1. C6N4 in P21/c, under 1 GPa: HSE06+D3(BJ) computed E_gap 3.0 eV
2. GeTe in R-3m: SCAN computed E_gap 0.0 eV [experiment: GeTe (R3m): optical gap = 0.8 eV (crystalline, approximate absorption edge, probably Burstein-shifted above the true gap)]
3. AuPt2 in C2/m, lattice fixed to that of AuCu2: HSE06 computed E_gap 0.0 eV
4. ScGaAlN3 in Imm2, biaxially strained by -2% in the (001) plane: HSE06 computed E_gap 2.7 eV
5. PtGe2 in Pnnm, [001] axis strained uniaxially by +3.6%: WC computed E_gap 0.0 eV [experiment: unstrained PtGe2 (Pnnm): band gap = 0 eV (metallic, no gap)]
6. LaZn2HgSi in Fmm2: HSE06 computed E_gap 0.0 eV
7. BaCa4Mg in P4/mmm: HSE06 (remark: doubtful: it relaxed to a cell whose proportions differ from the given one's by over 8%) computed E_gap 0.0 eV
8. Ba2LaRuO6 in R-3, +1.5% biaxial strain in the (0001) plane: HISS (remark: not the ground state) computed E_gap 3.2 eV
9. Ir2AlSi in Fm-3m: PBEsol computed E_gap 0.0 eV
10. Ag2InBS4 in I-4, biaxially strained by +3% in the (001) plane, cell otherwise fixed: sX-LDA computed E_gap 1.8 eV
11. InAl3P3As in Pm, on the lattice of GaAl3P3As: evGW0@r2SCAN computed E_gap 2.3 eV
12. CuAlSi2O6 in R32: r²SCAN computed E_gap 1.4 eV
13. 2H-VTe2 in P63/mmc, on the lattice of MoTe2: LDA computed E_gap 0.0 eV
14. ordered MgTe0.25Se0.75 in P63mc: GW (G0W0 from r2SCAN) computed E_gap 4.0 eV
15. AgHg2GaSe3S in Cm: evGW@r2SCAN computed E_gap 0.5 eV
16. Mg2CdO3 in P-3m1: r²SCAN computed E_gap 2.7 eV